Computed values

When B on Pb's site in galena (PbS) (Fm-3m) is calculated with r²SCAN+rVV10 with HSE06 band edges + a hydrogenic model with r²SCAN's band mass (remark: spin-orbit coupling matters here, and is left out; this method missed its lab check), the charge-state transition level (0/+) referenced to the VBM is 0.80 eV and the charge-state transition level (0/+) under the CBM is 0.00 eV. We ran DD-RSH-CAM on Er on Pb's site in rock-salt PbSe (Fm-3m) (remark: a further charge may be stable; this method missed its lab check) and found that its most positive stable charge state is 1 e and its q_min (lowest stable charge state) is 0.00 e. We ran DFT (r2SCAN) on beryllium interstitial in amorphous Ta4N5 (initially placed in the largest voids and relaxed, averaged over sites) (remark: not checked against measurements; a learned potential made the glass; an estimate, as the glass settled further at some sites) and found that its E_sol vs. bulk Be is -0.32 eV. We ran PBEsol ΔSCF on r²SCAN+rVV10 geometries on a C atom (in C6H14NSi; bonded to 3 H and C; one of 2 alike) of reacted SiH3(NiPr2) (split into C6H14NSi (on N and Si), H (on Si) and 2 × H (on N)) on clean β-Si3N4(0001) surface (adsorbate coverage of 0.67 per nm²) (remark: not checked against measurements; the surface is metastable, as it has a lower form; other products may be lower) and found that its C 1s core-level shift with respect to C bound to 3 H and another C in gaseous SiH3(NiPr2) is -0.25 eV. We ran DFT (r2SCAN) on an In atom (bonded to 5 O; 2.34 Å from the defect) at an O vacancy (charge 0; the missing O was bonded to 3 In; nearest metals In at 2.3 Å, In at 2.3 Å, In at 2.4 Å, In at 2.8 Å and In at 3.2 Å) in a-InZnO (In:Zn = 5:1) (remark: not checked against measurements; a learned potential made the glass; with the core hole its sign may differ) and found that its initial-state contribution to the In 1s binding energy shift from the average over In atoms in the defect-free film is 0.55 eV and its initial-state In 1s core-level binding energy shift relative to the same atom in the defect-free structure is 0.33 eV. We ran ωB97M-V//ωB97X-D3(BJ) on the gas-phase protolysis Ti(N(CH3)2)2Cl2 + N2H4 → Ti(N(CH3)2)(NH2NH)Cl2 + HN(CH3)2 (remark: this method missed its lab check on transition metals' reaction enthalpies) and found that its Δ_rH(298 K) is -24.7 kJ/mol, its Gibbs free energy of reaction at 100 °C and 1 bar is -23.0 kJ/mol, its Gibbs free energy of reaction at 200 °C and 1 bar is -23.0 kJ/mol, its Gibbs free energy of reaction at 300 °C and 1 bar is -23.1 kJ/mol and its Gibbs free energy of reaction at 400 °C and 1 bar is -23.2 kJ/mol. We ran DFT (r2SCAN) on a Zn atom (bonded to 4 O; 2.27 Å from the defect) at interstitial H (charge -1; as a hydroxyl; nearest metals Zn at 2.3 Å, Zn at 2.4 Å, In at 2.8 Å, Zn at 3.0 Å and In at 3.0 Å) in a-InZnO (In:Zn = 1:2) (remark: such values missed their lab check; a learned potential made the glass; it may ionize in a larger cell; metals trap two of the electrons, and in HSE06 such forms are almost never as stable as charge +1) and found that its ⁶⁷Zn C_Q is 12.5 MHz and its η_Q is 0.02. When a surface O atom (bonded to 2 La, and to Ta of the adsorbate; 0.2 Å above the adsorbate-free surface's top heavy atom) beside the adsorbed product of the step O-H* + TaCl5 → O-TaCl4* + HCl on hydroxylated hexagonal La2O3(0001) with a surface OH concentration of 10.0 × 10¹⁴ cm⁻² (adsorbate coverage of 0.83 per nm²) is calculated with r²SCAN on r²SCAN+rVV10 geometries (remark: one of several forms of this termination; the surface is metastable, as it has a lower form; the product may have lower forms; a little less sure, as it converged slowly), the O Bader charge (core-hole state, incl. hole charge) is -0.64 e. We ran hybrid DFT (HSE06) on Zn_i in rhombohedral BaTiO3 (remark: a lower state may be missing; the host's gap is unsure; this method missed its lab check) and found that its charge-state transition level (+/2+) referenced to the VBM is 3.44 eV and its charge-state transition level (+/2+) under the CBM is 0.72 eV. When Ti_i in tellurobismuthite (Bi2Te3) is calculated with G0W0 from r²SCAN + r²SCAN+rVV10 relaxation energies (remark: a lower state may be missing; spin-orbit coupling matters here, and is left out; less sure for a partly filled d or f shell; a charge may not be stable; not converged with the cell's size; not checked against measurements), the charge-state transition level (3+/4+) referenced to the VBM is 0.25 eV. We ran DFT (LDA) on a bilayer of SnSSe (Se-Sn-S from the bottom) on SnSe2 in AbC BaC stacking (sites labeled bottom to top, uppercase for anions and lowercase for cations, strained to the same lattice parameter) (remark: not checked against measurements) and found that its ΔE vs. AbC AcB stacking is 9.99 meV per unit cell, its interlayer gap Δz between the interfacial atomic planes is 2.785 angstrom, its change in electrostatic potential from the bottom vacuum to the top vacuum is -322.9 mV, its interlayer shear mode of rigid layers is 20.9 cm^-1 and its LB mode frequency (rigid-layer approximation) is 30.9 cm^-1. When the reaction O-AlMe(OiPr)* + O3 → O-Al(OiPr)(CH2-OOOH)* (oxidant's insertion; following O-H* + AlMe2(OiPr) → O-AlMe(OiPr)* + CH4; the grafted Al is bonded to one O and one OH of the surface) on hydroxylated (0001) surface of α-Al2O3 with a bridging OH density of 15.3 nm⁻² (surface cell area 1.37 nm²) is calculated with HSE06-D3(BJ)//r²SCAN+rVV10 (remark: not checked against measurements; an electron probably moves on adsorption; its electronic state is in doubt; the surface has already gained unpaired spins), the adsorption energy of the reactant before it reacts (negative values mean binding) is -0.89 eV. When RuF2* → RuF* + F* on Al/Ru-terminated RuAl(110) is calculated with rev-vdW-DF2 (remark: this method puts whole depositions too far uphill), the reaction energy with each species adsorbed separately is -0.14 eV. When gaseous Ag(MeCp) (name: (methylcyclopentadienyl)silver) is calculated with CCSD(T)//ωB97X-D3(BJ) (remark: not checked against measurements), the vertical ionisation energy (VIE) is 7.40 eV, the adiabatic ionization energy is 7.03 eV, the vertical first electron affinity is 1.13 eV, the EA (adiabatic) is 1.27 eV and the VDE (anion) is 1.52 eV. We ran DFT (r2SCAN) on Mo2C (Pbcn) (ζ-Fe2N type, a < c < b, (100)[001] shear, other stresses relaxed) and found that its relative change in shear-plane spacing at 1.4% shear strain is 0.0 %, its relative change in shear-plane spacing at 3.5% shear strain is 0.1 %, its relative change in shear-plane spacing at 7% shear strain is 0.6 %, its relative change in shear-plane spacing at 10.5% shear strain is 1.3 %, its relative change in shear-plane spacing at 14% shear strain is 2.4 % and its relative change in shear-plane spacing at 15.8% shear strain is 3.1 %. We ran DFT-PBEsol on Cr segregated to the coincidence interface between Mo(110) and Si-terminated 3C-SiC(111) (area per solute 0.84 nm², supercell with 6:5 surface cells, rotation angle 19.5°, in-plane strains in SiC of 2.3% and 0.2%) (remark: not checked against measurements; an idealized interface, with no sites tried inside the SiC) and found that its E_seg at the most favorable segregation site, relative to a substitutional site in bulk Mo (negative if bound) is 0.16 eV.